First-principles data

| crystal | symmetry | system | theory | remark | surface energy [J/m^2] |
|---|---|---|---|---|---|
| antimony phosphide | Fm-3m, cubic | (210) surface | DFT-r2SCAN | perhaps lowered by a distortion | 0.3 |